- Cd5ZnSTe5 [Pmm2], neutral S interstitial (S_{i}), 24-atom simulation cell: PBEsol+D3(BJ) theoretical widest gap near the Fermi level 0.527 eV, theoretical gap between filled and empty levels 0.527 eV
- HfPdIn intermetallic [P-62m]: HSE06 hybrid DFT (remark: doubtful: it includes the strain energy of another functional's geometry) energy of formation -0.69 eV/atom